Sr3Pd7Ga2 (R-3m, #166)
functional: DFT (r2SCAN)
hyperbolic spectral bandwidth Δ(ħω): 0.00 eV
mean ε2 over 800–2500 nm (interband only, no Drude term): 36

PtSi2 (C2/m, #12)
functional: DFT (r2SCAN)
E_f: -0.33 eV per atom

Tl3FeO6 (Cmc21, #36)
functional: DFT (r2SCAN)
net magnetization: 0.00 μ_B/atom

Ag2GeF6 (P21/c)
functional: r²SCAN shifted to the HSE06 gap
direct optical absorption onset E_onset at 1 μm⁻¹: 4.88 eV
computed absorption onset relative to the band gap: 0.66 eV
direct optical absorption onset E_onset at 10 μm⁻¹: 7.66 eV
α_direct at λ = 589 nm: 0.00 per μm
ideal solar cell efficiency η (thickness L = 0.5 μm, direct absorption): 0.0 %

Sr2Ca3Sb3 (P63/mcm, #193)
functional: r²SCAN+rVV10
slope of ln(magnetic moment) vs. ln(volume): -0.10
bulk modulus: 33.0 GPa

LiNiPt2 (Cmmm, #65)
functional: DFT (r2SCAN)
maximum sphere-projected spin moment: 0.79 μB

Li3SrOsN3 (R-3, #148)
functional: DFT (r2SCAN)
occupation n_5d per Os atom: 6.0
occupied Os 5d band center relative to the valence band maximum: -5.60 eV
occupation n_2p per N atom: 4.5
occupied N 2p band center relative to the valence band maximum: -4.52 eV

PdAu2Zn3 (P4/mmm)
functional: DFT (r2SCAN)
elastic tensor component C11: 154 GPa
elastic tensor component C12: 138 GPa
elastic tensor component C13: 136 GPa
elastic tensor component C33: 148 GPa
elastic tensor component C44: 54.8 GPa
elastic tensor component C66: 58.9 GPa

CaNiCu2 (R-3m, #166)
functional: DFT (r2SCAN)
plasma frequency ωp: 5.36 eV
Fermi-surface rms average of vF: 6.32 ×10⁵ m/s
product of resistivity and mean free path: 11.2 ×10⁻¹⁶ Ω m²
lowest plasma frequency ωp: 3.65 eV
Drude plasma energy (maximum over directions): 6.03 eV
resistivity scaling figure of merit ρλ for the best axis: 9.02 ×10⁻¹⁶ Ω m²

Ag2Au4Zn9 (P-3m1, #164)
functional: DFT (r2SCAN)
mean Bader atomic volume of silver: 16.8 Å³
mean Bader atomic volume of gold: 21.1 Å³
mean Bader atomic volume of zinc: 13.0 Å³

SnCl4·5H2O (C2/c, #15)
functional: r²SCAN+rVV10
m*h (9° off [10−1]): 9.2 mₑ
b-axis hole effective mass: 15 mₑ
m*h (12° off [101]): 28 mₑ

Nb2WZn (P4/mmm, #123)
functional: DFT (r2SCAN)
interband part of Im ε(ω) at a photon energy of 3 eV: 22
interband part of Im ε(ω) at a photon energy of 5 eV: 13

MgCdO2 (R-3m)
functional: DFT (r2SCAN)
zz component of the Mg electric-field-gradient tensor in its principal axis system: 0.56 ×10²¹ V/m²
ηQ(Mg): 0.00
absolute value of the nuclear quadrupole coupling constant of magnesium: 2.69 MHz
highest ν_NQR(Mg): 0.808 MHz
zz component of the Cd electric-field-gradient tensor in its principal axis system: -4.52 ×10²¹ V/m²
ηQ(Cd): 0.00

YCrF6 (C2/m)
functional: r²SCAN+U+rVV10
conduction-band mass along the layers: 3.7 mₑ
m*_DOS (electrons): 5.9 mₑ
effective density of states for electrons at T = 300 K: 3.6e+20 per cm³
ΔE to next CB (same spin): 0.00 eV
absolute energy difference between the majority- and minority-spin conduction band edges: 0.78 eV
valence-band hole effective mass: 14 mₑ

Ta2Mo3 (R-3m)
functional: DFT (r2SCAN)
plasma frequency ωp: 6.11 eV
Fermi-surface rms average of vF: 7.30 ×10⁵ m/s
product of resistivity and mean free path: 10.3 ×10⁻¹⁶ Ω m²
lowest plasma frequency ωp: 5.40 eV
Drude plasma energy (maximum over directions): 6.44 eV
resistivity scaling figure of merit ρλ for the best axis: 9.41 ×10⁻¹⁶ Ω m²

Na2AgSbI6 (R3, #146)
functional: r²SCAN+rVV10
E_f: -0.76 eV per atom